Simulation summary

BaGeF4 (P4/mmm) | PBEsol (remark: without LO-TO splitting) | highest-frequency Γ mode without LO–TO splitting: 355 cm^-1
Ge₁₁C (P3m1) | r²SCAN (remark: without LO-TO splitting) | highest-frequency Γ mode without LO–TO splitting: 616 cm^-1